compound	system	method	remark	I_IR per cell (in-plane, x + y) [km/mol]
hydroxylated α-cristobalite SiO2(101) (single silanols, 4.9 OH/nm²)	band of the symmetric Hf-N stretch of N bonded to two C and Hf (mixed with the rock of CH3 bonded to N; symmetric N-C stretch of CH3 bonded to N; one mode per cell) at the reacting site after the step Mg-O-H* + Hf(NMe2)4 → Mg-O-Hf(NMe2)3* + HNMe2 (earlier: MgCp2 binds at O-H and loses Cp as CpH, then H2O replaces the grafted group's Cp with OH, releasing CpH), cell covering 1.6 square nanometres	PBEsol	not checked against measurements; the product may have lower forms; rough, from few k-points	6.6
otherwise H-saturated Si(110) surface	band of the rock of GeH3 bonded to Ge (mixed with the motion of the slab's own bonds; one mode per cell) at the reacting site after the step Ge2H6(g) → Ge2H5* + H* (at two bonded surface atoms (bare Si and bare Si)), cell covering 1.3 square nanometres	PBEsol	not checked against measurements; the product may have lower forms; rough, from few k-points	2.3